DFT results

With r2SCAN+rVV10//rev-vdW-DF2, we obtain for Ru(C2H5)Cp(CO)2 adsorbed on Ru(0001) precovered with 5.0 C2H5 per nm² (lateral cell area: 1.59 nm²) (remark: the same calculation in rev-vdW-DF2 missed its lab check on clean surfaces; the layer rearranges into a higher form than its reference, and a lower one may exist; the search may have missed a lower arrangement of the layer) an adsorption energy (negative if bound) of -1.61 eV. Calculations on phenol adsorbed on Si0.5Ge0.5(100)-(2×1), with one H on each dimer atom (intact molecule, surface coverage 0.82 nm^-2) with rev-vdW-DF2//r2SCAN+rVV10 (remark: not checked against measurements; one random arrangement of the alloy) yield an adsorption energy (negative if bound) of -0.36 eV.